Relaxed structures from a DFT study of C on O's site next to C on O's site in HfO2 (Pca21); on the O site with 4 Hf at a mean 2.18 Å and the O site with 4 Hf at a mean 2.18 Å

They can include metastable forms, forms that only their symmetry keeps from distorting, and reference structures, such as a clean host or a free molecule. Many lattices were held, and may come from another functional. Learned potentials proposed many of the starting structures, and made any amorphous part.

A supercell with the defect (2 C, 48 Hf and 94 O atoms, charge +1, net moment 1 μB), relaxed in HSE06:
144
Lattice="-5.2461 -10.0602 5.0588 -5.2461 5.0301 -10.1176 5.2461 -5.0301 -10.1176" pbc="T T T"
Hf -0.141 -1.158 -17.749
O -1.388 -4.864 -16.441
O -1.417 0.135 -16.448
O -0.575 -2.257 -15.97
O -3.27 -2.956 -15.863
Hf -2.439 -6.21 -15.168
Hf 0.219 -3.919 -15.159
Hf -2.206 -1.372 -15.158
O -3.836 -5.234 -13.902
O -1.2 -4.854 -13.899
O -1.165 0.136 -13.907
O -4.535 -7.886 -13.36
O -1.901 -7.199 -13.351
O -4.532 -2.87 -13.356
O 0.723 -2.867 -13.374
O -1.866 -2.215 -13.308
Hf -2.779 1.142 -12.693
Hf -2.786 -8.884 -12.637
Hf -5.413 -6.201 -12.639
Hf -0.176 -6.203 -12.598
Hf -2.802 -3.89 -12.62
Hf 2.444 -3.835 -12.613
Hf -0.122 -1.181 -12.606
O -4.027 -0.204 -11.507
O -4.03 -10.249 -11.385
O -1.41 -9.863 -11.377
O -4.043 -5.233 -11.367
O 3.816 -4.852 -11.374
O -1.419 -4.844 -11.355
O -1.4 0.186 -11.407
O 1.202 -5.212 -11.283
O -6.015 -7.259 -10.884
O -3.309 2.142 -10.851
O -3.336 -7.882 -10.825
O -0.717 -7.204 -10.816
O -3.341 -2.869 -10.836
O 1.909 -2.841 -10.833
O -5.97 -2.183 -10.836
O -0.691 -2.165 -10.81
Hf -5.069 1.171 -10.161
Hf -2.447 -11.245 -10.116
Hf -5.063 -8.89 -10.113
Hf 0.17 -8.876 -10.089
Hf -2.446 -6.204 -10.086
Hf -5.079 -3.869 -10.102
Hf -2.458 -1.175 -10.144
Hf 2.779 -6.188 -10.036
Hf 0.168 -3.828 -10.049
O -6.472 -4.857 -8.855
O 4.046 -4.834 -8.86
O -3.86 -0.194 -8.909
O -6.462 0.192 -8.857
O -1.24 0.214 -8.89
O -3.819 -10.251 -8.849
O -1.213 -9.865 -8.847
O -3.84 -5.214 -8.844
O -1.207 -4.84 -8.816
O 1.422 -5.199 -8.628
O -4.523 2.185 -8.372
O -1.916 -12.231 -8.298
O -4.525 -7.88 -8.322
O 0.716 -7.867 -8.276
O -7.152 -7.234 -8.337
O -1.89 -7.184 -8.277
O 3.344 -7.206 -8.28
O -4.557 -2.864 -8.312
O 0.721 -2.813 -8.311
O -7.172 -2.17 -8.308
O -1.926 -2.16 -8.348
Hf -0.172 -11.235 -7.585
Hf -2.787 -8.885 -7.59
Hf 2.462 -8.905 -7.582
Hf -5.424 -6.202 -7.581
Hf -8.048 -3.857 -7.58
Hf -2.81 -3.833 -7.58
Hf -5.435 -1.176 -7.602
Hf -0.185 -1.118 -7.641
Hf -2.806 1.192 -7.624
Hf -0.199 -6.198 -7.51
Hf 2.472 -3.747 -7.498
O -1.407 0.261 -6.354
O 1.221 -10.279 -6.323
O -4.011 -10.235 -6.32
O -1.398 -9.865 -6.325
O -9.288 -5.213 -6.313
O -4.06 -5.206 -6.316
O -6.671 -4.852 -6.328
O -1.477 -4.825 -6.286
O -4.017 -0.2 -6.347
O -0.78 -2.051 -5.899
O -0.714 -12.231 -5.78
O -3.341 -7.881 -5.797
O -5.957 -7.195 -5.782
O -0.716 -7.217 -5.76
O -8.567 -2.866 -5.769
O -3.341 -2.838 -5.784
O 1.799 -2.815 -5.789
O -5.955 -2.176 -5.786
O -3.292 2.143 -5.778
C 1.116 -5.338 -5.549
Hf -2.443 -11.215 -5.066
Hf -5.075 -8.866 -5.064
Hf 0.189 -8.908 -5.05
Hf -7.702 -6.215 -5.058
Hf -2.472 -1.112 -5.102
Hf 0.177 -13.896 -5.041
Hf -2.49 -6.205 -5.048
Hf -5.082 -3.847 -5.05
Hf -0.16 -3.581 -4.826
C 1.324 -5.21 -4.264
O -3.838 -10.232 -3.809
O -1.209 -9.885 -3.793
O -9.076 -5.211 -3.797
O -3.866 -5.219 -3.782
O -6.466 -4.832 -3.794
O -1.238 0.18 -3.793
O -1.308 -4.886 -3.725
O -3.823 -0.212 -3.75
O -1.782 -2.307 -3.444
O -1.911 -12.231 -3.267
O -4.555 -7.887 -3.25
O -1.944 -7.234 -3.253
O -7.163 -7.182 -3.243
O -4.518 -2.839 -3.236
O 0.724 -2.826 -3.14
Hf -2.815 -8.902 -2.512
Hf -0.242 -6.271 -2.508
Hf -5.426 -6.193 -2.519
Hf -2.829 -3.861 -2.503
Hf -0.191 -1.115 -2.48
O -4.048 -10.229 -1.275
O -1.415 -9.889 -1.262
O -4.035 -5.2 -1.255
O -1.416 -4.847 -1.245
O -3.336 -7.887 -0.713
O -5.933 -7.169 -0.695
O -3.333 -2.832 -0.715
O -0.746 -2.164 -0.719
Hf -2.474 -11.239 0.003
Hf -5.085 -8.875 0.001
Hf -2.467 -6.198 0.016
O -3.856 -10.259 1.269
O -3.845 -5.214 1.268
O -4.546 -7.899 1.821
